Compound; Symmetry; Case; Method; Result
CsKAgSb; #11; substitutional bismuth impurity at the antimony site, on 1 of 8 sublattice sites; DFT (PBEsol); substitution energy 0.28 eV
Pt₅Ni₄; -; film with its surfaces parallel to the (001) planes, film thickness ~8 Å, {210}-oriented with respect to the parent cubic axes, Ir in place of the outermost Ni; DFT (r2SCAN); magnetic moment 0.53 μB/atom
Sn2Pb3STe4; Imm2; -; PET-MAD-S 1.6 (machine-learned potential); bulk modulus 33 GPa
Ir₅CoAl₄(110) surface; #123; 8.4 Å thick film; hybrid DFT (HSE06); "density of states within about 0.2 eV of the Fermi level 0.299 states/eV per atom; spin polarisation near the Fermi level 16.84 %; largest spin moment on one atom 2.532 μB"